crystal, symmetry, theory, density [g/cm³], mean distance to the nearest neighbour [Å], lattice constant a [Å], lattice constant c [Å], mean distance from Zr to its 6 nearest neighbours [Å]
Zr3S5Te, P31m, r2SCAN+rVV10, 4.170, 2.596, 6.453, 6.202, 2.623